Simulation summary

formula  symmetry  system  method  remark  result
scheelite ZrGeO4  -  Bi_Zr defect, 25% Bi doping  r²SCAN  -  largest spin moment on one atom 0.167 μB
CaYS2 (11-20)  P63/mmc, No. 194  3.9 Å thick  DFT-LDA  -  work function 3.00 eV
double perovskite La2NiTiO6  -  -  PBEsol+DMFT  -  largest lasting moment of a d shell in the paramagnet 1.849 μB; largest instantaneous moment of a d shell 1.896 μB
Ag2Cu3NiSn2  Pmm2  neutral Ni-on-Ag antisite, 32-atom cell  vdW-DF2  -  density of states within about 0.4 eV of the Fermi level 0.386 states/eV per atom
MgLaAgSi2  I-4m2, No. 119  neutral V_Ag defect, pure-element reservoirs, 25-atom supercell  optB88-vdW  doubtful: it includes the strain energy of another functional's geometry  formation energy 1.06 eV
Zr10Ga3Bi3  P-62m, No. 189  -  r2SCAN+D3(BJ)-ATM+SOC  -  density of states within about 0.4 eV of the Fermi level 0.591 states/eV per atom
HfTaSi (100)  P4/nmm, No. 129  11.3 Å thick  r²SCAN  -  density of states within about 0.2 eV of the Fermi level 0.655 states/eV per atom
LaY4LuO9  Cm, No. 8  N_O defect (next to 2 La and 3 Y), 1 out of 27  r²SCAN  doubtful: the result may have an error that comes from the set-up or the analysis  mean distance from the doped site to its 5 nearest neighbours 2.557 Å
Pd5Al2  C2/c  -  AM05  doubtful: it includes the strain energy of another functional's geometry  formation energy -0.65 eV/atom
BaSr2V3O9  P-3m1, No. 164  -  SCAN+rVV10  doubtful: it includes the strain energy of another functional's geometry  formation energy -3.12 eV/atom
Fe3Co4Ge2  P-3m1  -  GGA-PBEsol  -  transverse speed of sound in a polycrystal 3.095 km/s; elastic Debye temperature 461.5 K
MgC2  P42/mnm  -  r2SCAN+rVV10  -  theoretical widest gap near the Fermi level 2.884 eV; theoretical gap between filled and empty levels 2.884 eV